Simulation summary

Compound & Case & Functional & Remark & Result \\
\hline
amorphous ternary oxide containing gallium and zinc in a mole ratio of 1 to 1 & Zn atom (neighbours O at 1.91, 1.94, 2.00 and 2.13 Å; nearest metal Zn at 2.77 Å; 5.2 Å from the defect) at an O vacancy (charge +1; the missing O was bonded to 1 Ga and 3 Zn; nearest metals Ga at 1.9 Å, Zn at 2.5 Å, Zn at 2.6 Å, Zn at 2.7 Å and Ga at 3.6 Å) & r²SCAN & a learned potential made the glass; this form is never the stable one in HSE06 & integrated s spin density within the atom's PAW sphere 0.002 electrons; α minus β p-electron population in the atom's PAW sphere 0.002 electrons; d-orbital spin population in the atom's PAW sphere 0.002 electrons \\
amorphous ternary oxide containing gallium and zinc in a mole ratio of 1 to 2 & Zn atom (neighbours O at 1.95, 1.97, 1.97 and 1.98 Å; nearest metal Zn at 2.85 Å; 3.56 Å from the defect) at interstitial H (charge 0; as H on metal; nearest metals Zn at 1.7 Å, Zn at 1.9 Å, Ga at 2.9 Å, Zn at 3.6 Å and Ga at 3.7 Å) & LAK on r²SCAN geometries & a learned potential made the glass; the structure isn't a minimum in HSE06; this form is never the stable one in HSE06 & integrated s spin density within the atom's PAW sphere -0.001 electrons; α minus β p-electron population in the atom's PAW sphere -0.001 electrons; d-orbital spin population in the atom's PAW sphere 0.003 electrons \\
low-density a-InGaZnO$_{4}$ model with ρ = 5.24 g·cm⁻³ & In atom (neighbours O at 2.08, 2.10, 2.12, 2.13 and 2.14 Å; nearest metal In at 3.23 Å; 4.66 Å from the defect) at an O vacancy (charge +1; the missing O was bonded to 2 In, 1 Ga and 1 Zn; nearest metals Ga at 1.8 Å, Zn at 2.3 Å, In at 2.4 Å, In at 3.1 Å and Ga at 3.7 Å) & HSE06 on r²SCAN geometries & a learned potential made the glass; this form is never the stable one in HSE06 & integrated s spin density within the atom's PAW sphere 0.005 electrons; α minus β p-electron population in the atom's PAW sphere 0.002 electrons; d-orbital spin population in the atom's PAW sphere 0.001 electrons \\
amorphous form of Ga$_{2}$O$_{3}$ & Ga atom (neighbours O at 1.81, 1.83, 1.85 and 1.86 Å; nearest metal Ga at 3.02 Å; 4.39 Å from the defect) at an O vacancy (charge +1; the missing O was bonded to 3 Ga; nearest metals Ga at 1.7 Å, Ga at 2.0 Å, Ga at 2.3 Å, Ga at 3.1 Å and Ga at 3.6 Å) & LAK on r²SCAN geometries & a learned potential made the glass; this form is never the stable one in HSE06 & integrated s spin density within the atom's PAW sphere 0.003 electrons; α minus β p-electron population in the atom's PAW sphere 0.003 electrons; d-orbital spin population in the atom's PAW sphere 0.001 electrons \\
amorphous multicomponent oxide with In, Ga and Zn cations in a mole ratio of 1:4:1 & O atom (neighbours Ga at 1.83 Å (which has 3 O), Ga at 1.86 Å (4 O), Zn at 1.98 Å (4 O); 3.03 Å from the defect) at an O vacancy holding two H (charge +1; as H2; the missing O was bonded to 3 Ga; nearest metals Ga at 1.9 Å, Ga at 2.4 Å, Ga at 2.8 Å, Ga at 3.0 Å and Ga at 3.2 Å) & r²SCAN & a learned potential made the glass; this form is never the stable one in HSE06 & integrated s spin density within the atom's PAW sphere 0.007 electrons; α minus β p-electron population in the atom's PAW sphere 0.051 electrons \\
amorphous ternary oxide containing gallium and zinc in a mole ratio of 2 to 1 & H atom (neighbours Ga at 1.54 Å (which has 3 O); nearest O at 2.74 and 2.80 Å) at an O vacancy holding one H (charge 0; as H on metal; the missing O was bonded to 2 Ga and 1 Zn; nearest metals Ga at 1.8 Å, Ga at 2.1 Å, Zn at 2.4 Å, Ga at 3.6 Å and Ga at 3.6 Å) & r²SCAN & a learned potential made the glass; it may ionize in a larger cell; this form is never the stable one in HSE06 & integrated s spin density within the atom's PAW sphere 0.012 electrons \\
amorphous ternary oxide containing indium and gallium in a mole ratio of 1 to 1 & O atom (neighbours Ga at 1.93 Å (which has 4 O), Ga at 1.98 Å (5 O), In at 2.26 Å (5 O), In at 2.39 Å (4 O); 4.22 Å from the defect) at an O vacancy holding one H (charge 0; as H on metal; the missing O was bonded to 2 In and 1 Ga; nearest metals Ga at 1.8 Å, In at 2.3 Å, In at 2.6 Å, In at 3.7 Å and In at 3.7 Å) & r²SCAN & a learned potential made the glass; it may ionize in a larger cell; this form is never the stable one in HSE06 & integrated s spin density within the atom's PAW sphere 0.011 electrons; α minus β p-electron population in the atom's PAW sphere 0.047 electrons \\
amorphous ternary oxide containing gallium and zinc in a mole ratio of 1 to 5 & Zn atom (neighbours O at 1.95, 1.96, 1.98 and 2.00 Å; nearest metal Zn at 2.75 Å; 4.33 Å from the defect) at an O vacancy (charge +1; the missing O was bonded to 1 Ga and 3 Zn; nearest metals Ga at 1.7 Å, Zn at 1.8 Å, Zn at 2.8 Å, Zn at 2.8 Å and Zn at 3.1 Å) & HSE06 on r²SCAN geometries & a learned potential made the glass; this form is never the stable one in HSE06 & integrated s spin density within the atom's PAW sphere 0.003 electrons; α minus β p-electron population in the atom's PAW sphere 0.003 electrons; d-orbital spin population in the atom's PAW sphere 0.002 electrons \\